We ran HSE06 on an oxygen vacancy near the a-Al$_{2}$O$_{3}$/β-Ga$_{2}$O$_{3}$(-201) interface (1.1 Å from interface 1 in a-Al$_{2}$O$_{3}$, coordinated by 3 Al) (remark: one site in one model; a metastable level; not converged with the cell's size; a lower structure may be missing; this method missed its lab check) and found that its (+2/+1) CTL referenced to the VBM of β-Ga$_{2}$O$_{3}$ is 3.82 eV, its transition level below conduction band of β-Ga2O3 (+2/+1) is 0.38 eV, its defect level (+2/+1) above E$_{V}$ of a-Al$_{2}$O$_{3}$ is 3.14 eV and its energy from the +2/+1 transition level up to the amorphous Al$_{2}$O$_{3}$ CBM is 2.30 eV.

We ran TASK on an O vacancy plus N close to the interface between amorphous SiO$_{2}$ and β-phase Ga$_{2}$O$_{3}$(-201) (at a depth of 1.0 Å inside the β-Ga$_{2}$O$_{3}$, measured from interface 1) (remark: one site in one model; a metastable level in HSE06; the defect moves or rebonds away from this site; includes a wider rearrangement of the stack; the same calculation in HSE06 missed its lab check) and found that its (+3/+2) CTL referenced to the VBM of β-Ga$_{2}$O$_{3}$ is 2.23 eV.